Calculated properties

[PBEsol] Nb2TaHfN4 [P-6m2]: B0 = 329 GPa
[MACE-MPA-0 (machine-learned potential)] TiRhCoAl [P4mm]: B0 = 190 GPa